First-principles data

At the r2SCAN+rVV10 level, a surface Ir atom (bonded to 9 Ir, and to Ti of the adsorbate; 0.1 Å above the adsorbate-free surface's top heavy atom) beside the adsorbed product of the step Ti(NMe2)4 → Ti(NMe2)3* + NMe2* on uncovered (111) face of iridium (coverage = 0.98/nm2) (remark: the product may have lower forms) shows a smallest bonded Ir–Ir distance of 2.68 angstrom, a maximum Ir–Ir bond length of 2.81 angstrom and a d(Ir–Ti_ads) of 2.47 angstrom.